Formula	Case	Functional	Remark	Result
α-cristobalite SiO2(101) with 4.9 × 10¹⁴ NH2 cm⁻²	etch step (*O)3Si(NH2) + HCl(g) → (*O)3SiCl + NH3(g) (HCl replacing NH2), supercell cross-section 1.63 nm²	RPBE//r2SCAN+rVV10	not checked against measurements; a proton is already shared or passed in the adsorbed state; the surface is metastable, as it has a lower form	reactant adsorption energy (negative if bound) -0.35 eV
Ge(100)-(2×1), with one F on each dimer atom	etch step (*Ge)2GeF2 + H2O(g) → (*Ge)GeF2(OH) + *GeH (H2O breaking the Ge-Ge back bond; once the site has reacted with 1 F2), 1.28 nm² cell	r2SCAN+rVV10	not checked against measurements	reactant adsorption energy (negative if bound) -0.79 eV; product energy relative to the separated reactants 0.07 eV; energy of reaction from isolated reactants to product at the most favorable site sampled -0.02 eV
Si(100)-(2×1), with one H on each dimer atom	etch step H2O2(g) → H2O (near the surface, with no covalent bond to it) + O (on the site's neighbour Si and a further Si), with the surface's Si-Si and As-Si parted (the first reaction of H2O2 near the Si-Si back bond of (*Si)2(*SiH)SiH; doped with As; As in place of a subsurface Si, two bonds from the site), 1.18 nm² cell	r2SCAN+rVV10	not checked against measurements; a state is metallic, and so sensitive to the k-mesh	reactant adsorption energy (negative if bound) -0.34 eV